Simulation summary

Si<sub>3</sub>GeSn<sub>2</sub> (Imm2, no. 44) was studied in HSE12, where its calculated energy gap equals 0.63 eV. Na<sub>2</sub>GeCl<sub>4</sub> (Cmmm, no. 65) was studied in PET-OMat-S (machine-learned potential), where its Debye temperature (elastic) equals 228.9 K. Within HISS, Ga<sub>3</sub>AlN<sub>4</sub> (R3m, no. 160) is found to have a calculated energy gap of 4.48 eV. When Al0.25Ga0.75N (alloy) is measured, the optical gap is 4.2 eV (film, nanostructure, 10 K, approximate absorption edge, waveguide layer in GaN quantum dot heterostructure, photoluminescence excitation). Be<sub>2</sub>Cl<sub>3</sub>I (Cm, no. 8) was studied in HSE06+D3, where its lowest optical phonon frequency at Γ (imaginary shown as negative) equals 39.44 cm-1. Within DFT-r2SCAN, Zr<sub>4</sub>Hf<sub>4</sub>SiGe<sub>3</sub> (I4mm, no. 107) (on the lattice of Zr4Ti4SiGe3) is found to have a lowest optical phonon frequency at Γ (imaginary shown as negative) of 67.58 cm-1. MgZnSe<sub>2</sub> (P3m1, no. 156) was studied in DFT-r2SCAN, where its V/N equals 24.5 Å³ per atom. delafossite AgAlO2 (R-3m) was studied in DFT-r2SCAN, where its elastic constant C<sub>44</sub> equals 17.69 GPa, its highest Gamma-point phonon wavenumber of the calculated cell equals 712.1 cm-1 and its isotropic Poisson ratio (VRH) equals 0.336. Ca<sub>2</sub>SCl<sub>2</sub> (R-3m, no. 166) was studied in rev-vdW-DF2, where its V/N equals 25.6 Å³ per atom. WRu<sub>2</sub>Ir (Cmcm, no. 63) was studied in DFT (LDA), where its DOS near E<sub>F</sub> (about ±0.2 eV) equals 0.652 states/eV per atom. alpha-germanium monotelluride (-1% uniaxial strain along [1-100]) was studied in DFT-HSE06, where its lowest optical phonon frequency at Γ (imaginary shown as negative) equals 106.6 cm-1. Within PET-OMat-S (machine-learned potential), CaGeTe2 (R-3m) (at 4 GPa) is found to have a V/N of 27.9 Å³ per atom. HgMg<sub>3</sub>S<sub>2</sub>Se<sub>2</sub> (Pmm2, no. 25) was studied in DFT (LDA), where its calculated energy gap equals 1.19 eV. Within DFT-PBEsol, LaIrPt (Imma) is found to have a bulk modulus B<sub>0</sub> of 181 GPa. Within DFT-HSE06, La<sub>2</sub>PtCu (Amm2, no. 38) (-2.4% biaxial strain in the (100) plane) is found to have a lowest optical phonon frequency at Γ (imaginary shown as negative) of 69.30 cm-1. Sr<sub>2</sub>Sn<sub>4</sub>Te<sub>5</sub>S (C2/m, no. 12) was studied in MACE-MPA-0 (machine-learned potential) (remark: without LO-TO splitting), where its maximum zone-center phonon frequency (no LO-TO splitting) equals 192 cm-1. Within DFT-PBEsol, Sn<sub>5</sub>S<sub>2</sub>Se<sub>2</sub>Te (R3m, no. 160) (+1.2% biaxial strain in the (10-10) plane) is found to have a V/N of 26.4 Å³ per atom. ZrPdSi (P-6m2, no. 187) was studied in vdW-DF3-opt1, where its formation enthalpy equals -0.89 eV atom⁻¹. Within HSE06+D3, solid hydrogen peroxide (HO) (+2.4% biaxial strain in the (110) plane) (remark: without LO-TO splitting) is found to have a maximum zone-center phonon frequency (no LO-TO splitting) of 3446 cm-1. iron chromium sulfide (C2/m, no. 12) (-0.8% biaxial strain in the (001) plane) was studied in SevenNet-0 (machine-learned potential), where its lowest optical phonon frequency at Γ (imaginary shown as negative) equals 90.56 cm-1. Pb<sub>2</sub>Sn<sub>3</sub>HgS<sub>6</sub> (Cm, no. 8) was studied in DFT-PBEsol, where its G<sub>VRH</sub> equals 20.28 GPa, its E<sub>VRH</sub> equals 52.07 GPa, its isotropic Poisson ratio (VRH) equals 0.284, its longitudinal sound velocity v<sub>l</sub> (polycrystalline) equals 3.182 km s⁻¹, its aggregate shear-wave velocity V<sub>S</sub> equals 1.748 km s⁻¹ and its Debye temperature (elastic) equals 200.4 K. Hf<sub>3</sub>C (Immm, no. 71) (on the lattice of Ti3C) was studied in MS1, where its DOS near E<sub>F</sub> (about ±0.2 eV) equals 0.802 states/eV per atom and its ⟨v<sub>F</sub>⟩ equals 3.313 10⁵ m/s. Within DFT-r2SCAN, CdIn2SiO6 (R3) (+2.25% biaxial strain in the (0001) plane) is found to have a lowest optical phonon frequency at Γ (imaginary shown as negative) of 97.21 cm-1, a mean clamped-ion dielectric constant of 4.349, a long-wavelength index of refraction (isotropic average) of 2.086 and a refractive index difference n<sub>e</sub> − n<sub>o</sub> of -0.083. Within DFT-r2SCAN, MgCuGaSe<sub>3</sub> (Cm, no. 8) is found to have a crystal density of 4.684 g/cc, an avg. NN distance r<sub>NN</sub> of 2.426 angstrom, an a of 13.38 angstrom, a unit-cell edge length b of 4.032 angstrom, a cell length c of 5.735 angstrom and a ∠(a, c) of the conventional cell of 115.4 °. Within WC, Au4PdSn3 (Pmm2) (remark: doubtful: it includes the strain energy of another functional's geometry) is found to have a formation enthalpy of -0.12 eV atom⁻¹. Within DFT-HSE06, Pb<sub>4</sub>SSe<sub>3</sub> (P4/mmm, no. 123) is found to have a formation enthalpy of -0.59 eV atom⁻¹. Ga<sub>2</sub>Al<sub>2</sub>P<sub>3</sub>Sb (P3m1, no. 156) was studied in r2SCANh, where its calculated energy gap equals 0.64 eV. Ga<sub>2</sub>BP<sub>3</sub> (Imm2, no. 44) was studied in DFT-PBEsol, where its formation enthalpy equals -0.29 eV atom⁻¹. Within PET-OMat-S (machine-learned potential), Ti2TaLi (P4/mmm) is found to have a lowest optical phonon frequency at Γ (imaginary shown as negative) of 159.5 cm-1. Within DFT-HSE06, CaMgIn (P4/nmm, no. 129) is found to have a V/N of 28.2 Å³ per atom. CsK<sub>2</sub>TlCl<sub>4</sub> (P2/m, no. 10) was studied in MACE-MPA-0 (machine-learned potential), where its formation enthalpy equals -1.82 eV atom⁻¹. AgPbSeI (R3m, no. 160) (on the lattice of NaPbSeI) was studied in PBE0, where its calculated lowest direct band-gap energy E<sub>dir</sub> equals 2.866 eV. In<sub>2</sub>Al<sub>3</sub>P<sub>5</sub> (I-4m2, no. 119) (at 1 GPa) was studied in PBE0 (remark: without LO-TO splitting), where its maximum zone-center phonon frequency (no LO-TO splitting) equals 464 cm-1.